| compound | symmetry | functional | energy of formation [eV per atom] |
|---|---|---|---|
| Ni2S5 | P21 | PBE | -0.21 |